First-principles data

Crystal, Symmetry, System, Method, Work function Φ [eV]
trigonal TaSi3C4(11-20) surface, P3m1, d_slab = 7.8 Å, RPBE, 4.1
theta-CuGa2, P4/mmm, "(001) surface, 17.3 Å film", rSCAN, 4.9
rutile IrO2(1 0 0) surface, -, d_slab = 9.0 Å, optB86b-vdW, 6.5
monoclinic CoPdGe2(1 0 0) surface, P21, d_slab = 4.8 Å, PBE, 4.6